Formula & Symmetry & Case & Theory & Remark & Result \\
\hline
dissociative electron attachment to gas-phase CoBr(CO) yielding Br⁻ and Co(CO) & - & - & PBE0-D3(BJ)//ωB97X-D3(BJ) & not checked against measurements & minimum energy thermochemically required for the reaction at 0 K 0.94 eV \\
amorphous oxide with a metal composition of In:Ga:Zn = 5:1:3 & - & O atom (bonded to 3 In and 1 Zn; to 3 In without the defect; 3.89 Å from the defect) at an O vacancy (charge +2; the missing O was bonded to 2 In, 1 Ga and 1 Zn; nearest metals In at 2.3 Å, In at 2.3 Å, Zn at 2.5 Å, Ga at 2.9 Å and In at 3.3 Å) & HSE06 on r2SCAN geometries & such values missed their lab check; a learned potential made the glass; the structure isn't a minimum in HSE06; includes a lasting rearrangement of the glass & ¹⁷O quadrupolar coupling constant C_Q -2.75 MHz \\
a free-standing (-101) film of 8 cation layers cut from monoclinic (P21/c) HfO2 & - & at +1.5% biaxial strain, bare & r2SCAN+rVV10 & this method missed its lab check & deviation of the cation interplanar spacing d_1,2 from its bulk value (planes indexed from the surface, averaged over the two film surfaces) -12.9 %; deviation of the cation interplanar spacing d_2,3 from its bulk value (planes indexed from the surface, averaged over the two film surfaces) -5.8 %; deviation of the cation interplanar spacing d_3,4 from its bulk value (planes indexed from the surface, averaged over the two film surfaces) 1.8 %; deviation of the cation interplanar spacing d_4,5 from its bulk value (planes indexed from the surface, averaged over the two film surfaces) -4.0 % \\
reaction Ru(EtCp)(dmpd)* → Ru(EtCp)* + dmpd* on Ru(10-15) precovered with 11.8 H per nm² & - & 1.69 nm² cell, dmpd: 2,4-dimethylpentadienyl & rev-vdW-DF2 & - & ruthenium-carbon distance in the activated complex (bond being broken) 2.52 Å; abs(ν$_{imag}$) at the TS, rigid slab 68 cm⁻¹; q$_{Bader}$(ads) at the TS 0.04 e; ZPE correction to the forward barrier -0.03 eV \\
Mg-substituted m-phase HfO$_{2}$ (P21/c) with a Mg cation fraction of 3.12% and a compensating O-vacancy fraction of 1.56% & - & coherent with the (111) plane of the polar phase at -3% biaxial strain, in its own most stable orientation, one SQS supercell (Hf$_{31}$MgO$_{63}$) & HSE06 on r2SCAN+rVV10 geometries & not checked against measurements; the monoclinic phase is strongly distorted & top of the occupied states relative to that of the polar orthorhombic Pca2_1 film, anion-aligned 0.00 eV; E$_{CBM}$ − E$_{CBM}$(polar Pca21 film), aligned at the anions 0.29 eV \\
HF-dosed hydroxylated m-ZrO$_{2}$(-111), 4.5 bridging OH/nm² before dosing and 4.5 HF/nm² adsorbed & - & 1.33 nm² slab cell & r2SCAN+rVV10 & a rebuilt layer, which a real surface needn't reach; from a provisional projection & average Zr-O back-bond ICOHP before surface modification (bonds that stay intact, surface Zr that receives 1 added F) -3.93 eV; mean ICOHP per intact Zr–O back bond in the modified surface, surface Zr carrying 1 added F -3.93 eV \\
gas-phase GeF$_{2}$(OH) fragmentation yielding GeF$_{2}$ and OH & - & - & CCSD(T)//ωB97X-D3(BJ) & not checked against measurements & bond dissociation energy at 0 K 1.94 eV \\
Pd2In3 & P-3m1 & averaged over orientations, single crystal with fully diffuse surfaces & r2SCAN + a Boltzmann size-effect model & not checked against measurements; its bulk resistivity comes from a calculation that missed its lab check & 295 K resistivity of a square nanowire, 5 nm × 5 nm cross-section 39.7 uOhm cm; 295 K resistivity of a square nanowire, 10 nm × 10 nm cross-section 24.3 uOhm cm; 295 K resistivity of a square nanowire, 20 nm × 20 nm cross-section 16.5 uOhm cm; 295 K resistivity of a square nanowire, 50 nm × 50 nm cross-section 11.8 uOhm cm \\
RuAl & Pm-3m & in uniaxial strain normal to (111), lateral lattice held & r2SCAN meta-GGA & not checked against measurements; run without spin, though a magnetic state lies lower at the highest stress; approximate; only a few wavevectors were tested & Cauchy stress at the first lattice instability (soft-phonon type) 31.9 GPa; relative elongation ΔL/L$_{0}$ at the first loss of stability 16.9 % \\
Ta(NH)F$_{3}$(a) + H(a) → Ta(NH)F$_{2}$(a) + HF(a) on an ε-TaN(10-11) slab terminated by N atoms & - & - & harmonic transition-state theory on optB88-vdW//rev-vdW-DF2 & the same calculation in rev-vdW-DF2 missed its lab check on barriers; only an estimate, as no saddle converged; a reactant or product has no intact minimum & log10 k$_{fwd}$ (s⁻¹ per site, unit coverages) at 200 °C -17.0; log10 k$_{fwd}$ (s⁻¹ per site, unit coverages) at 300 °C -11.6; log10 k$_{fwd}$ (s⁻¹ per site, unit coverages) at 400 °C -7.8 \\
InGaZnO$_{4}$ in a low-density amorphous state at 5.53 g/cm³ & - & O atom (bonded to 1 In and 2 Ga at 1.83 to 2.08 Å), defect-free, melt-quenched sample 8 & LAK on r2SCAN geometries & such values missed their lab check; a learned potential made the glass & ¹⁷O quadrupolar coupling constant C_Q 4.34 MHz \\
gallium nitride (GaN) & P6$_{3}$mc, No. 186 & H substituting for N at an undissociated basal screw dislocation, Burgers vector 1/3⟨11-20⟩, line along ⟨11-20⟩, core structure: shuffle set, in the middle of a six-membered ring, one defect per 12.7 Å of line & dielectric-dependent r2SCAN hybrid on r2SCAN geometries & the same calculation in r2SCAN missed its lab check in Si & binding energy to the dislocation in charge state +2 (positive = attractive) 1.89 eV \\
MgO & Fm-3m & interstitial Pt & r2SCAN with HSE06 band edges & a lower state may be missing; spin-orbit coupling matters here, and is left out; less sure for a partly filled d or f shell; an unsure finite-size correction; the host's gap may be too narrow & transition level ε(+2/+1) measured from the VBM 2.46 eV; transition level ε(+2/+1) measured down from the CBM 4.08 eV \\
aluminum nitride (AlN) & - & antimony substituting for aluminum (SbAl), defects of charge -2 at 1×10²⁰ cm⁻³, no scattering by free electrons or holes, mean over crystal directions & HSE06 (partly with r2SCAN force constants) + T-matrix and Boltzmann transport & the same calculation in r2SCAN missed its lab check on dopants that give free carriers; from a small supercell, whose images affect the defect strongly & lattice thermal conductivity at room temperature with defect scattering from the mass difference only 139 W/mK \\
gaseous MoCl4(NEtMe) & - & name: tetrachloro(ethylmethylamido)molybdenum & ωB97M-V//ωB97X-D3(BJ) & not checked against measurements; far from the other functionals & IP_vert 8.59 eV \\
a-In$_{2}$O$_{3}$ & - & O atom (neighbours In at 2.02 Å (which has 5 O), In at 2.03 Å (6 O), In at 2.06 Å (5 O)), melt-quench model no. 2, without defects, 1 eV smearing, energy calibration from the experimental ZnO peak position & LAK with a full core hole on r2SCAN geometries & such values missed their lab check; a learned potential made the glass & O K-edge absorption onset at a cross section of 0.25 Mb 531.41 eV; absorption-weighted mean photon energy ⟨E⟩ at the O K edge from 528 to 548 eV 538.58 eV; oxygen K-edge absorption peak energy (1st of 3 peaks) 532.9 eV; O K-edge XAS peak position (peak 2 of 3) 539.7 eV; O K-edge XAS peak energy E$_{peak}$ (3rd of 3) 545.4 eV \\